DFT results

r²SCAN gives the wurtzite polymorph of Zn0.67Mg0.33O with Se substituting for 2.08 of every 100 anions (stress-free, one quasi-random Zn32Mg16O47Se cell) (remark: not checked against measurements) a static dielectric constant perpendicular to c at fixed strain of 7.51 and an ε33^S (static) of 8.58. HSE predicts that a Si dangling bond (backed by two N and one O) with added Br near the interface of SiO2 on Si3N4 (0.7 Å into the amorphous Si3N4 from interface 2) (remark: one site in one model; shallow levels aren't counted; a lower structure may be missing) has a stable defect charge from VBM to CBM of amorphous Si3N4 of 0.00 e.